First-principles data

PBEsol predicts that HfPdNiAl (P-6m2) has a reflectance at 589 nm of 41.15 %, a refractive index at 589 nm of 3.272, an extinction coefficient at 589 nm of 1.997, a refractive index at 193 nm of 1.551 and an extinction coefficient at 193 nm of 1.965.
PBEsol gives AlRuO3 (Pm-3m) (remark: doubtful) a reflectance at 589 nm of 59.88 %, a refractive index at 589 nm of 1.271 and an extinction coefficient at 589 nm of 2.741.
PBEsol gives PdC2O4 (P2_1/c) (with the lattice vectors of NiC2O4) a reflectance at 589 nm of 11.23 %, a refractive index at 589 nm of 1.918, an extinction coefficient at 589 nm of 0.357, a refractive index at 193 nm of 1.618 and an extinction coefficient at 193 nm of 1.033.
r2SCAN predicts that Yb3PbC (Pm-3m) has a reflectance at 589 nm of 37.19 %, a refractive index at 589 nm of 1.433, an extinction coefficient at 589 nm of 1.791, a refractive index at 193 nm of 0.977 and an extinction coefficient at 193 nm of 1.402.
LAK gives Ba4PbSeI2 (P2/m) (-4.5% biaxial strain in the (001) plane) a reflectance at 589 nm of 23.04 %, a refractive index at 589 nm of 2.357, an extinction coefficient at 589 nm of 0.991, a refractive index at 193 nm of 1.748 and an extinction coefficient at 193 nm of 1.396.
HSE06+BSE predicts that Li9NO3 (Pm-3m) has a reflectance at 589 nm of 10.83 % and a refractive index at 589 nm of 1.981.
PBEsol gives Co4NiCu (P3m1) a reflectance at 589 nm of 69.82 %, a refractive index at 589 nm of 2.894, an extinction coefficient at 589 nm of 4.815, a refractive index at 193 nm of 1.310 and an extinction coefficient at 193 nm of 2.150.
r2SCAN predicts that CrB-type NbB (+2% equibiaxial strain in (010)) has a reflectance at 589 nm of 52.77 %, a refractive index at 589 nm of 3.163, an extinction coefficient at 589 nm of 3.076, a refractive index at 193 nm of 2.001 and an extinction coefficient at 193 nm of 2.206.
LDA gives GaBSbAs (Pmm2) a reflectance at 589 nm of 42.49 %, a refractive index at 589 nm of 4.495, an extinction coefficient at 589 nm of 1.033, a refractive index at 193 nm of 1.029 and an extinction coefficient at 193 nm of 2.621.
r2SCAN gives Cr4Mo3 (C2/m) (under biaxial strain of +2.25% in the (001) plane, other dimensions fixed) a reflectance at 589 nm of 63.99 %, a refractive index at 589 nm of 4.114, an extinction coefficient at 589 nm of 4.420, a refractive index at 193 nm of 0.773 and an extinction coefficient at 193 nm of 2.752.
PBEsol predicts that Cr2Rh2CoNi (Pm) has a reflectance at 589 nm of 73.26 %, a refractive index at 589 nm of 4.115, an extinction coefficient at 589 nm of 5.950, a refractive index at 193 nm of 0.907 and an extinction coefficient at 193 nm of 2.362.
PBEsol predicts that In5N3As2 (I4/mmm) has a reflectance at 589 nm of 43.71 %, a refractive index at 589 nm of 3.224, an extinction coefficient at 589 nm of 2.251, a refractive index at 193 nm of 1.349 and an extinction coefficient at 193 nm of 2.046.
BEEF-vdW predicts that TaCo3 (R-3m) has a reflectance at 589 nm of 64.71 %, a refractive index at 589 nm of 5.367, an extinction coefficient at 589 nm of 4.505, a refractive index at 193 nm of 1.005 and an extinction coefficient at 193 nm of 2.553.
r2SCAN gives TaFeGa5 (P4/mmm) (-2.25% equibiaxial strain in (001)) a reflectance at 589 nm of 49.06 %, a refractive index at 589 nm of 3.291, an extinction coefficient at 589 nm of 2.726, a refractive index at 193 nm of 1.659 and an extinction coefficient at 193 nm of 3.172.
OFR2 predicts that VZrCN (P4mm) has a reflectance at 589 nm of 42.29 %, a refractive index at 589 nm of 2.764, an extinction coefficient at 589 nm of 2.234, a refractive index at 193 nm of 2.054 and an extinction coefficient at 193 nm of 1.918.
PBEsol predicts that Sr4WSnO8 (P4/mmm) has a reflectance at 589 nm of 10.02 %, a refractive index at 589 nm of 1.911, an extinction coefficient at 589 nm of 0.146, a refractive index at 193 nm of 2.179 and an extinction coefficient at 193 nm of 0.884.